1. the gas-phase ligand exchange Ni(CH2CHCH2)Cp + SiF4 → NiCpF + SiF3CH2CHCH2: ωB97X-D3(BJ) r(Ni–C) of the reacting bond in the first reactant 1.94 Å, first-reactant Mayer bond order for the Ni–C bond that undergoes reaction 1.96, q_Hirshfeld(Ni) in the first reactant 0.10 e, d(Si–F) of the reacting bond in the second reactant 1.57 Å, Mayer's bond order for the reacting silicon-fluorine bond in the second-listed reactant 1.20, q(Si) (Hirshfeld, second reactant) 0.69 e
2. gas-phase ligand exchange Ni(EtCp)2 + Al(CH3)3 → Ni(EtCp)(CH3) + Al(EtCp)(CH3)2: ωB97X-D3(BJ) Ni-C distance (new bond, first product) 1.95 Å, Ni–C Mayer bond order in the first product (new bond) 1.04, q_Hirshfeld(Ni) in product 1 0.27 e, length of the newly formed Al–C bond in the second product 2.25 Å, Mayer bond index for the Al-C bond formed in the second product 1.87, Hirshfeld (stockholder) charge on the second product's Al atom 0.48 e